Calculated properties

[DFT-PBEsol] SbGaS2Se (Cm, monoclinic): mean atomic volume = 27.7 Å^3/atom
[DFT-r2SCAN] Ni4YB (P6/mmm, hexagonal): mean atomic volume = 12.2 Å^3/atom
[r2SCAN+D3(BJ)] InS (P63/mmc), at 8 GPa (remark: doubtful): average electron effective mass = 0.47 mₑ; vs experimental value: InS (orthorhombic, Pnnm) at ambient pressure: electron mass = 0.4 m_e
[MACE-MPA-0 (machine-learned potential)] Ag2CdSiSe2Te2 (C2): mean atomic volume = 29.5 Å^3/atom